Simulation summary

At the optB86b-vdW level, ZrTiTa2Si2 in I4mm (remark: doubtful: it includes the strain energy of another functional's geometry) shows an energy of mixing from ZrTaSi and TiTaSi in the I4/mmm structure of 16.14 meV/atom.